Computed values

ωB97X-D3(BJ) gives the Zn(CH₃)₂···OH pre-reaction complex for gas-phase abstraction leading to Zn(CH₂)(CH₃) + H₂O (doublet state) a ΔS(298 K, 1 bar) relative to separated reactants of -100.3 J/(mol K), a r(Zn–O) for the extra bond linking the two reactants of 1.80 Å, a Zn-O MBO (additional reactant–reactant bond) of 0.94, a Hirshfeld group charge Q of the atoms originating from the first reactant of 0.35 e and a sum of atomic spin populations over the first reactant of 0.99. ωB97X-D3(BJ) predicts that the reactant complex of the gas-phase reaction HfCp2Cl2 + cyclo[OSiH2OSiH2OSiH2] → Hf(OSiH2OSiH2OSiH2Cl)Cp2Cl (singlet; second reactant: a molecular model of a siloxane ring of three Si; surface modeled: silica) has a ΔS(298 K, 1 bar) relative to separated reactants of -176.5 J/(mol K) and a Hirshfeld group charge Q of the atoms originating from the first reactant of 0.10 e. ωB97X-D3(BJ) predicts that an intermediate of the gas-phase reaction HfCp2Cl2 + HOSiH2OSiH2OH → Hf(OSiH2OSiH2OH)CpCl2 + CpH (singlet, whose only reacting bonds are the old H-O and the new Hf-O and the new H-C; path: direct proton transfer from the second OH; second reactant: a molecular model of a pair of neighbouring silanols; surface modeled: silica) has a ΔS(298 K, 1 bar) relative to separated reactants of -196.6 J/(mol K), a r(Hf–O) for the extra bond linking the two reactants of 1.98 Å, a Hf-O MBO (additional reactant–reactant bond) of 0.93 and a Hirshfeld group charge Q of the atoms originating from the first reactant of 0.12 e. ωB97X-D3(BJ) gives an intermediate of the gas-phase ligand exchange IrCp(CO)2 + AlCl3 → IrCl(CO)2 + AlCpCl2 (spin multiplicity 1, containing both the breaking and the forming bonds) a ΔS(298 K, 1 bar) relative to separated reactants of -173.3 J/(mol K) and a Hirshfeld group charge Q of the atoms originating from the first reactant of 0.18 e. ωB97X-D3(BJ) predicts that the reactant complex of the gas-phase abstraction Ni(tmeda)Cl2 + H → Ni(CH3N(CH2)CH2CH2N(CH3)CH3)Cl2 + H2 (doublet; tmeda: tetramethylethylenediamine) has a ΔS(298 K, 1 bar) relative to separated reactants of -115.8 J/(mol K), a r(Ni–H) for the extra bond linking the two reactants of 1.41 Å, a Ni-H MBO (additional reactant–reactant bond) of 0.80, a Hirshfeld group charge Q of the atoms originating from the first reactant of -0.02 e and a sum of atomic spin populations over the first reactant of 1.10. ωB97X-D3(BJ) predicts that an intermediate of the gas-phase ligand exchange RuCp2 + Al(CH3)3 → Ru(CH3)Cp + Al(CH3)2Cp (spin multiplicity 1, containing both the breaking and the forming bonds) has a ΔS(298 K, 1 bar) relative to separated reactants of -166.5 J/(mol K), a r(Ru–Al) for the extra bond linking the two reactants of 2.76 Å, a Ru-Al MBO (additional reactant–reactant bond) of 0.15, a r(Ru–H) for the extra bond linking the two reactants of 2.12 Å, a Ru-H MBO (additional reactant–reactant bond) of 0.12 and a Hirshfeld group charge Q of the atoms originating from the first reactant of 0.21 e. ωB97X-D3(BJ) gives the reactant complex of the gas-phase abstraction Ru(PhEt)(chd) + H → Ru(cyclo[C(CHCH3)CHCHCHCHCH])(chd) + H2 (doublet; PhEt: ethylbenzene, chd: 1,3-cyclohexadiene) a ΔS(298 K, 1 bar) relative to separated reactants of -97.9 J/(mol K), a r(Ru–H) for the extra bond linking the two reactants of 1.62 Å, a Ru-H MBO (additional reactant–reactant bond) of 0.83, a Hirshfeld group charge Q of the atoms originating from the first reactant of 0.10 e and a sum of atomic spin populations over the first reactant of 0.93. ωB97X-D3(BJ) predicts that the gas-phase adduct of Ru(CO)₄ with NH₃ preceding oxidative addition to form RuH(NH₂)(CO)₄ (spin-zero state) has a ΔS(298 K, 1 bar) relative to separated reactants of -151.3 J/(mol K) and a Hirshfeld group charge Q of the atoms originating from the first reactant of -0.26 e. ωB97X-D3(BJ) predicts that the reactant complex for MoCl₅ + Si(OH)(OSiH₃)₃ → Mo(OSi(OSiH₃)₃)Cl₄ + HCl in the gas phase (doublet; second reactant: a molecular model of a lone silanol; surface modeled: silica) has a ΔS(298 K, 1 bar) relative to separated reactants of -209.1 J/(mol K), a Hirshfeld group charge Q of the atoms originating from the first reactant of -0.05 e and a sum of atomic spin populations over the first reactant of 0.98. ωB97X-D3(BJ) predicts that the reactant complex of the gas-phase insertion NbCl5 + SiF2 → Nb(SiClF2)Cl4 (singlet) has a ΔS(298 K, 1 bar) relative to separated reactants of -154.0 J/(mol K), a r(Nb–F) for the extra bond linking the two reactants of 2.21 Å, a Nb-F MBO (additional reactant–reactant bond) of 0.28 and a Hirshfeld group charge Q of the atoms originating from the first reactant of 0.07 e. ωB97X-D3(BJ) gives an intermediate of the gas-phase oxidative addition Ru(Me-amd)2(CO) + H2 → RuH2(Me-amd)2(CO) (singlet, with both the old and the new bonds; Me-amd: N,N'-dimethylacetamidinate) a ΔS(298 K, 1 bar) relative to separated reactants of -131.8 J/(mol K) and a Hirshfeld group charge Q of the atoms originating from the first reactant of -0.03 e. ωB97X-D3(BJ) gives the reactant complex of the gas-phase oxidative addition Rh(Me-amd)(CO) + NH3 → RhH(Me-amd)(NH2)(CO) (singlet; Me-amd: N,N'-dimethylacetamidinate) a ΔS(298 K, 1 bar) relative to separated reactants of -143.7 J/(mol K) and a Hirshfeld group charge Q of the atoms originating from the first reactant of -0.23 e. ωB97X-D3(BJ) predicts that the reactant complex for Si(CH₃)₃(OCH₃) + cyclo[OSiH₂OSiH₂] → Si(CH₃)₃(OSiH₂OSiH₂OCH₃) in the gas phase (singlet; second reactant: a molecular model of a siloxane ring of two Si; surface modeled: silica) has a ΔS(298 K, 1 bar) relative to separated reactants of -164.6 J/(mol K) and a Hirshfeld group charge Q of the atoms originating from the first reactant of 0.18 e. ωB97X-D3(BJ) predicts that an intermediate of the gas-phase oxidative addition Rh(MeCp) + Si2H6 → Rh(MeCp)(SiH3)2 (triplet state, old and new bonds both present) has a ΔS(298 K, 1 bar) relative to separated reactants of -158.9 J/(mol K), a r(Rh-H) for the shorter additional inter-reactant bond of 1.82 Å, a Mayer bond order of the shorter additional Rh-H bond between the two reactants of 0.30, a Rh–H bond length for the longer additional bond between the two reactants of 1.85 Å, a Mayer bond order of the longer additional Rh-H bond between the two reactants of 0.28 and a Hirshfeld group charge Q of the atoms originating from the first reactant of 0.12 e. ωB97X-D3(BJ) predicts that the reactant complex of the gas-phase abstraction Ru(dmpd)2 + OH → Ru(CH3C(CH2)CHC(CH2)CH2)(dmpd) + H2O (doublet; dmpd: 2,4-dimethylpentadienyl) has a ΔS(298 K, 1 bar) relative to separated reactants of -126.4 J/(mol K), a r(Ru–O) for the extra bond linking the two reactants of 1.96 Å, a Ru-O MBO (additional reactant–reactant bond) of 0.93, a Hirshfeld group charge Q of the atoms originating from the first reactant of 0.26 e and a sum of atomic spin populations over the first reactant of 0.80. ωB97X-D3(BJ) gives the gas-phase H + NiCl₂ abstraction product complex before dissociation into NiCl and HCl (doublet state) a ΔS(298 K, 1 bar) relative to separated reactants of -76.2 J/(mol K), a Hirshfeld group charge Q of the atoms originating from the first reactant of -0.17 e and a sum of atomic spin populations over the first reactant of 1.00. ωB97X-D3(BJ) predicts that an intermediate of the gas-phase silylation Rh(acac)(cod) + Si2H6 → Rh(SiH3)(cod) + SiH3OC(CH3)(CHC(CH3)(O)) (singlet, whose only reacting bonds are the old Rh-O and the new Rh-Si; acac: acetylacetonate, cod: 1,5-cyclooctadiene) has a ΔS(298 K, 1 bar) relative to separated reactants of -169.9 J/(mol K), a r(Rh–Si) for the extra bond linking the two reactants of 2.33 Å, a Rh-Si MBO (additional reactant–reactant bond) of 0.90 and a Hirshfeld group charge Q of the atoms originating from the first reactant of 0.24 e. ωB97X-D3(BJ) predicts that the gas-phase WCl₆···AlH₃ adduct formed prior to ligand exchange to WHCl₅ and AlH₂Cl (spin-zero state) has a ΔS(298 K, 1 bar) relative to separated reactants of -111.5 J/(mol K) and a Hirshfeld group charge Q of the atoms originating from the first reactant of 0.29 e. ωB97X-D3(BJ) gives the reactant complex of the gas-phase reaction Al(CH3CH(CH3)O)(CH3)2 + SiF(OH)(OSiH3)2 → Al(OSiF(OSiH3)2)(CH3)2 + CH3CH(CH3)OH (singlet; second reactant: a molecular model of a silanol beside a fluoride; surface modeled: silica) a ΔS(298 K, 1 bar) relative to separated reactants of -247.0 J/(mol K), a r(Al–O) for the extra bond linking the two reactants of 2.01 Å, an Al-O MBO (additional reactant–reactant bond) of 0.40 and a Hirshfeld group charge Q of the atoms originating from the first reactant of -0.08 e. ωB97X-D3(BJ) predicts that the gas-phase adduct of CuCl with CH₃OH preceding oxidative addition to form CuH(CH₃O)Cl (spin-zero state) has a ΔS(298 K, 1 bar) relative to separated reactants of -129.9 J/(mol K) and a Hirshfeld group charge Q of the atoms originating from the first reactant of -0.21 e. ωB97X-D3(BJ) gives the gas-phase adduct of RhCl(CO) with CH₃CH₂I preceding oxidative addition to form Rh(C₂H₅)ClI(CO) (2S+1 = 3) a ΔS(298 K, 1 bar) relative to separated reactants of -138.5 J/(mol K), a Hirshfeld group charge Q of the atoms originating from the first reactant of -0.18 e and a sum of atomic spin populations over the first reactant of 1.87. ωB97X-D3(BJ) gives the reactant complex of the gas-phase ligand exchange WBr5 + BH3 → WHBr4 + BH2Br (doublet) a ΔS(298 K, 1 bar) relative to separated reactants of -125.5 J/(mol K), a Hirshfeld group charge Q of the atoms originating from the first reactant of 0.31 e and a sum of atomic spin populations over the first reactant of 0.99. ωB97X-D3(BJ) predicts that the precursor complex for gas-phase conversion of HfCl₄ and SiH(OSiH₃)₃ into HfHCl₃ and SiCl(OSiH₃)₃ (singlet; second reactant: a molecular model of a hydride; surface modeled: silica) has a ΔS(298 K, 1 bar) relative to separated reactants of -189.0 J/(mol K), a r(Hf–O) for the extra bond linking the two reactants of 2.30 Å, a Hf-O MBO (additional reactant–reactant bond) of 0.30 and a Hirshfeld group charge Q of the atoms originating from the first reactant of -0.08 e. ωB97X-D3(BJ) predicts that an intermediate in the gas-phase formation of MoH(O)Cl₂ and BH₂Cl from MoOCl₃ and BH₃ via ligand exchange (doublet, with both the old and the new bonds) has a ΔS(298 K, 1 bar) relative to separated reactants of -155.6 J/(mol K), a r(Mo–B) for the extra bond linking the two reactants of 2.56 Å, a Mo-B MBO (additional reactant–reactant bond) of 0.26, a Hirshfeld group charge Q of the atoms originating from the first reactant of 0.15 e and a sum of atomic spin populations over the first reactant of 0.98. ωB97X-D3(BJ) gives the reactant complex of the gas-phase oxidative addition Ru(C2H5)Cp(CO) + Si2H6 → Ru(C2H5)(SiH3)2Cp(CO) (spin-zero state) a ΔS(298 K, 1 bar) relative to separated reactants of -169.1 J/(mol K), a r(Ru–H) for the extra bond linking the two reactants of 1.60 Å, a Ru-H MBO (additional reactant–reactant bond) of 0.61 and a Hirshfeld group charge Q of the atoms originating from the first reactant of 0.17 e. ωB97X-D3(BJ) predicts that the product complex of the gas-phase reaction Hf(CH3O)3Cp + SiF(OH)(OSiH3)2 → Hf(OSiF(OSiH3)2)(CH3O)2Cp + CH3OH (singlet; second reactant: a molecular model of a silanol beside a fluoride; surface modeled: silica) has a ΔS(298 K, 1 bar) relative to separated reactants of -264.7 J/(mol K) and a Hirshfeld group charge Q of the atoms originating from the first reactant of 0.26 e. ωB97X-D3(BJ) gives the product complex (PC) for the ligand exchange GaF₃(g) + AlH(CH₃)₂(g) → GaHF₂(g) + Al(CH₃)₂F(g) (spin-zero state) a ΔS(298 K, 1 bar) relative to separated reactants of -171.6 J/(mol K), a r(F–Al) for the extra bond linking the two reactants of 1.84 Å, a F-Al MBO (additional reactant–reactant bond) of 0.56 and a Hirshfeld group charge Q of the atoms originating from the first reactant of -0.09 e. ωB97X-D3(BJ) predicts that the reactant complex of the gas-phase insertion GaF3 + SiCl2 → Ga(SiCl2F)F2 (singlet) has a ΔS(298 K, 1 bar) relative to separated reactants of -151.1 J/(mol K), a r(Ga–Cl) for the extra bond linking the two reactants of 2.21 Å, a Ga-Cl MBO (additional reactant–reactant bond) of 0.79 and a Hirshfeld group charge Q of the atoms originating from the first reactant of -0.09 e. ωB97X-D3(BJ) gives an intermediate of the gas-phase ligand exchange TiCpCl3 + AlH3 → TiHCpCl2 + AlH2Cl (spin multiplicity 1, containing both the breaking and the forming bonds) a ΔS(298 K, 1 bar) relative to separated reactants of -170.1 J/(mol K), a r(Ti–Al) for the extra bond linking the two reactants of 3.00 Å, a Ti-Al MBO (additional reactant–reactant bond) of 0.25 and a Hirshfeld group charge Q of the atoms originating from the first reactant of 0.08 e. ωB97X-D3(BJ) predicts that the precursor complex for gas-phase conversion of CH₃CH₂SH and Si(O)(OSiH₃)₃ into CH₃CHSH and Si(OH)(OSiH₃)₃ (doublet; second reactant: a molecular model of a non-bridging oxygen, which is an Si-O radical; surface modeled: silica) has a ΔS(298 K, 1 bar) relative to separated reactants of -204.2 J/(mol K), a r(S–O) for the extra bond linking the two reactants of 2.23 Å, a S-O MBO (additional reactant–reactant bond) of 0.43, a Hirshfeld group charge Q of the atoms originating from the first reactant of 0.40 e and a sum of atomic spin populations over the first reactant of 0.50. ωB97X-D3(BJ) gives the reactant complex of the gas-phase abstraction Rh(cod)Cp + OH → Rh(cyclo[CH2CH2CHCHCH2CHCHCH])Cp + H2O (doublet; cod: 1,5-cyclooctadiene) a ΔS(298 K, 1 bar) relative to separated reactants of -139.4 J/(mol K), a r(Rh–O) for the extra bond linking the two reactants of 2.25 Å, a Rh-O MBO (additional reactant–reactant bond) of 0.66, a Hirshfeld group charge Q of the atoms originating from the first reactant of 0.37 e and a sum of atomic spin populations over the first reactant of 0.73. ωB97X-D3(BJ) predicts that the product complex of the gas-phase ligand exchange Ta((CH3)3CN)(N(CH3)2)3 + AlH3 → TaH((CH3)3CN)(N(CH3)2)2 + AlH2(N(CH3)2) (spin-zero state) has a ΔS(298 K, 1 bar) relative to separated reactants of -184.2 J/(mol K), a r(Ta–Al) for the extra bond linking the two reactants of 2.89 Å, a Ta-Al MBO (additional reactant–reactant bond) of 0.13, a r(N–Al) for the extra bond linking the two reactants of 1.91 Å, a N-Al MBO (additional reactant–reactant bond) of 0.72 and a Hirshfeld group charge Q of the atoms originating from the first reactant of 0.23 e.